A sheet of ZrTiS2Se2 in P2/m (2 layers) was studied in r2SCAN+D3(BJ), where its electron affinity χ equals 5.70 eV.
a Cd4HgS3Se2(010) slab in R3m, #160 (film 8.4 angstroms in thickness) was studied in r2SCAN meta-GGA, where its electron affinity χ equals 4.35 eV.